Computed values

Compound; Space group; Method; Result
Tl4Ta2S11; P-1, no. 2; r2SCAN+rVV10; splitting of the top two valence bands 0.04 eV
walstromite (BaCa2Si3O9); -; HSE06 hybrid DFT; "calculated minimum direct band gap 6.51 eV; calculated band gap in the presence of spin-orbit coupling 6.51 eV"
MnPS; Pmn21, no. 31; r2SCAN meta-GGA; "3d orbital population per Mn atom (occupied states) 5.4; manganese 3d band centre (filled states only, Fermi level at zero) -3.73 eV; 3p orbital population per P atom (occupied states) 3.6; phosphorus 3p band centre (filled states only, Fermi level at zero) -4.05 eV; 3p orbital population per S atom (occupied states) 4.6; sulfur 3p band centre (filled states only, Fermi level at zero) -4.78 eV"
Mg3NiIn; Pmma, no. 51; r2SCAN meta-GGA; "EFG tensor eigenvalue V_zz for Ni 1.35 ×10²¹ V/m²; EFG asymmetry (Ni) 0.75; Ni NQCC (absolute value) 5.27 MHz; position of the highest-frequency peak in the nickel NQR spectrum 2.87 MHz; EFG tensor eigenvalue V_zz for In 1.21 ×10²¹ V/m²; EFG asymmetry (In) 0.94"
Zr2AgAu; P4mm, no. 99; r2SCAN meta-GGA; "unscreened plasma frequency 4.32 eV; root mean square (RMS) electron velocity on the Fermi surface 5.24 ×10⁵ m/s; product of electrical resistivity ρ and carrier mean free path λ 14.2 ×10⁻¹⁶ Ω m²; minimum plasma energy ħω_p 3.98 eV; Drude plasma energy (maximum over directions) 4.48 eV; resistivity–mean free path product along the best axis 12.9 ×10⁻¹⁶ Ω m²"
Sr4GeP4; P42/nmc, no. 137; r2SCAN+rVV10; ΔE_f -1.13 eV/atom
Na2CaCoO4; I-4, no. 82; r2SCAN+U; "energy above the ground-state hull 95 meV/atom; theoretical density 3.42 g cm⁻³"
ZrP2O6F2; P-3m1, no. 164; r2SCAN+rVV10; splitting of the top two valence bands 0.36 eV